Simulation summary

Formula; Symmetry; System; Functional; Calculated band gap [eV]
AlBN2; Pm; P = 2.5 GPa; DFT-HSE06; 2.64
KHS; P21/m; -; DFT-HSE06; 4.41